Formula, Space group, System, Method, Remark, Density of states within about 0.2 eV of the Fermi level [states/eV per atom]
NbRh, -, "(101) film, about 11 Å thick", r2SCAN, -, 0.671
In2Au2Ca (100), #139, 6.5 Å film, HISS, doubtful, 0.536